tetragonal Rb$_{2}$AsI$_{5}$ (I4mm, tetragonal) by DFT (LDA) → average electron effective mass 0.46 m₀
tetragonal zinc carbodiimide (I-4m2, tetragonal) by DFT (LDA) → average electron effective mass 0.67 m₀
Mo2SSeTe2 (R3m) by r²SCAN+rVV10 → average electron effective mass 0.86 m₀
orthorhombic Hf$_{2}$SrBaO$_{6}$ (Imm2, orthorhombic) by DFT-r2SCAN → average electron effective mass 0.60 m₀